Calculated properties

Within DFT-HSE06, the (110) surface of Al2PSb (I-42d) (8.2 Å film) is found to have a conduction band minimum below the vacuum level of 4.1 eV.
A (11-20)-oriented surface of LiRaFeF6 (P312, trigonal) (5.3 Å thick) was studied in HISS, where its conduction band minimum below the vacuum level equals 3.2 eV.
A (11-20)-oriented surface of InAlNSb (P3m1, trigonal) (3.9 Å thick) was studied in DFT-r2SCAN, where its conduction band minimum below the vacuum level equals 3.5 eV.
Within HISS+SOC, a (11-20)-oriented surface of BaGaSnH (P3m1, trigonal) (4.5 Å thick) is found to have a conduction band minimum below the vacuum level of 3.1 eV.
Within DFT-r2SCAN, a (100)-oriented surface of In2GaP2As (I-4m2, tetragonal) (4.1 Å thick) is found to have a conduction band minimum below the vacuum level of 3.8 eV.
Within DFT-PBEsol, a (11-20)-oriented surface of Y2SSeH2 (P-3m1, trigonal) (7.5 Å thick) is found to have a conduction band minimum below the vacuum level of 3.2 eV.
A (100)-oriented surface of Zn5S2Te3 (I-4m2, tetragonal) (4.1 Å thick) was studied in DFT-PBEsol, where its conduction band minimum below the vacuum level equals 3.5 eV.
Within HSEsol, a (11-20)-oriented surface of Ca2Cu2AsSb (P-6m2, hexagonal) (6.4 Å thick) (remark: doubtful: this k-mesh is coarse for a metal) is found to have a conduction band minimum below the vacuum level of 3.6 eV.
A (010)-oriented surface of Cd3Se2Te (Imm2, orthorhombic) (6.6 Å thick) was studied in EV93, where its conduction band minimum below the vacuum level equals 3.5 eV.
Within DFT-PBEsol, a (100)-oriented surface of Sr2MnTeO6 (I4/m, tetragonal) (11.2 Å thick) (remark: not the ground state) is found to have a conduction band minimum below the vacuum level of 4.4 eV.
Within DFT-HSE06, a (010)-oriented surface of SrI2-type EuI2 (14.8 Å thick) is found to have a conduction band minimum below the vacuum level of 2.9 eV.
Within DFT-PBEsol, a (100)-oriented surface of Mg2Sn2GeO8 (C2/m, monoclinic) (5.0 Å thick) is found to have a conduction band minimum below the vacuum level of 4.3 eV.
A (101)-oriented surface of Tl2SeI4 (I4/mmm, tetragonal) (11.7 Å thick) was studied in r2SCAN+SOC, where its conduction band minimum below the vacuum level equals 3.9 eV.
Within DFT-PBEsol, a (010)-oriented surface of monoclinic La2MnNiO6 (8.1 Å thick) is found to have a conduction band minimum below the vacuum level of 4.8 eV.
A (11-20)-oriented surface of LiMgH3 (R-3, rhombohedral) (9.9 Å thick) was studied in vdW-DF-cx, where its conduction band minimum below the vacuum level equals 1.8 eV.
Within WC, the (110) surface of Na2LiRhH6 (Fm-3m) (7.6 Å film) is found to have a conduction band minimum below the vacuum level of 2.7 eV.
A free-standing 2D crystal of NaH3O2 (Pbca, orthorhombic) (2 monolayers) was studied in r2SCAN+D3(BJ)-ATM, where its conduction band minimum below the vacuum level equals 0.9 eV.
A (110)-oriented surface of ZrPbO4 (I41/a, tetragonal) (7.4 Å thick) was studied in DFT-HSE06, where its conduction band minimum below the vacuum level equals 4.8 eV.
Within HLE17, a free-standing 2D crystal of MgAl2Se4 (R-3m, rhombohedral) (1 monolayer) is found to have a conduction band minimum below the vacuum level of 4.4 eV.
A free-standing 2D crystal of Sn5S8Se2 (C2/m, monoclinic) (2 monolayers) was studied in r2SCAN+D3(BJ), where its conduction band minimum below the vacuum level equals 5.2 eV.
Within SCAN+rVV10, the (010) surface of MgCdHgTe3 (Cm) (9.2 Å film) is found to have a conduction band minimum below the vacuum level of 3.9 eV.
Within DFT-r2SCAN, a (010)-oriented surface of Cu2ZnSiS3Se (Cm, monoclinic) (7.4 Å thick) is found to have a conduction band minimum below the vacuum level of 3.7 eV.
A sheet of UO2F2 (R-3m) (3 layers) was studied in rVV10, where its conduction band minimum below the vacuum level equals 6.8 eV.
Within DFT (LDA), a (11-20)-oriented surface of HgIn4P4S (R3m, rhombohedral) (8.3 Å thick) is found to have a conduction band minimum below the vacuum level of 4.4 eV.